We ran LAK on r2SCAN geometries on a Ga atom (bonded to 5 O at 1.83 to 2.29 Å) in a-In-Ga-O (cation ratio In:Ga = 2:1) (defect-free, melt-quenched sample 3) (remark: such values missed their lab check; a learned potential made the glass) and found that its quadrupole interaction constant C_Q of the ⁷¹Ga nucleus is 27.3 MHz.